DFT results

DFT (r2SCAN) run on tetragonal Y2Rh5InAl2 (P4/mbm, No. 127) finished: density of states at the Fermi energy = 0.42 per eV per atom
r2SCAN+rVV10 run on rhombohedral Bi3MnSe6 (R3, No. 146) finished: density of states at the Fermi energy = 0.32 per eV per atom